DFT results

| compound | case | method | remark | result |
|---|---|---|---|---|
| amorphous mixed oxide of indium, gallium and zinc in the atomic proportions 1:2:1 | 18 In atoms, defect-free, melt-quenched sample 1 | DFT-r2SCAN | not checked against measurements; a learned potential made the glass | site-averaged In 1s binding energy shift ΔEB neglecting final-state effects for the 10 atoms with a first coordination shell of 5 O, relative to the overall In average 0.16 eV; site-averaged In 1s binding energy shift ΔEB neglecting final-state effects for the 8 atoms with a first coordination shell of 6 O, relative to the overall In average -0.21 eV |
| amorphous mixed oxide of indium, gallium and zinc in the atomic proportions 3:2:1 | 36 In atoms, defect-free, melt-quenched sample 1 | DFT-r2SCAN | not checked against measurements; a learned potential made the glass | site-averaged In 1s binding energy shift ΔEB neglecting final-state effects for the 17 atoms with a first coordination shell of 5 O, relative to the overall In average 0.08 eV; site-averaged In 1s binding energy shift ΔEB neglecting final-state effects for the 19 atoms with a first coordination shell of 6 O, relative to the overall In average -0.07 eV |
| amorphous InGaZnO4 (cooled at 270 K/ps) | 24 In atoms, defect-free, quenched sample 7 | DFT-r2SCAN | not checked against measurements; a learned potential made the glass | site-averaged In 1s binding energy shift ΔEB neglecting final-state effects for the 9 atoms with a first coordination shell of 5 O, relative to the overall In average 0.17 eV; site-averaged In 1s binding energy shift ΔEB neglecting final-state effects for the 13 atoms with a first coordination shell of 6 O, relative to the overall In average -0.13 eV |